amorphous SiO2 surface with a coverage of 4.1 OH/nm², etch step (*O)2Si(OH)2 + H3PO4(g) → (*O)Si(OH)2(OPO(OH)2) + *OH (H3PO4 breaking the Si-O back bond; once the site has reacted with 1 H2O), at the Si that starts bonded to O at 1.61, O at 1.63, O at 1.63 and O at 1.63 Å, whose 1.63 Å bond breaks, 1.45 nm² cell / r²SCAN+rVV10 (remark: one patch of a glass that a learned potential made; one site of one small amorphous model; the surface is metastable, as it has a lower form; charges from the smooth valence density) / total Bader charge Q of the gas-derived atoms in the TS structure: -0.06 e / total Bader charge Q of the gas-derived atoms in the adsorbed-product structure: -0.10 e